Calculated properties

1. Ti₂CN(11-20) slab in R-3m, thickness t = 7.5 Å: DFT (LDA) D(E) averaged from about 0.2 eV below to about 0.2 eV above E_F 0.339 states/eV per atom
2. FeB-type TiSi in Pnma, (100) surface, 9.7 Å film: DFT-PBEsol D(E) averaged from about 0.2 eV below to about 0.2 eV above E_F 0.556 states/eV per atom
3. Li5Sn2 in R-3m: DFT-PBEsol D(E) averaged from about 0.2 eV below to about 0.2 eV above E_F 0.167 states/eV per atom
4. CoFe(10-10) slab in R-3m, thickness t = 5.0 Å: DFT-PBEsol (remark: doubtful) D(E) averaged from about 0.2 eV below to about 0.2 eV above E_F 1.278 states/eV per atom, spin polarization near the Fermi level -66.40 %